Task: estimate the PBEsol ΔSCF on r2SCAN+rVV10 geometries result for a surface Pt atom (bonded to 9 Pt, and to Al of the adsorbate; level with the adsorbate-free surface's top heavy atom; one of 3 alike) beside reacted AlEt3 (split into C2H5Al (on Pt) and 2 × C2H5 (on Pt)) on bare Pt(111) (coverage 0.94 per nm²) (remark: its lab check passed, but had no case like this; other products may be lower).
Answer: core-level Pt 4f7/2 binding energy (from the Fermi level, calibrated to one measured line) 71.05 eV and core-level Pt 4f7/2 binding-energy shift (relative to the substrate's own line) -0.01 eV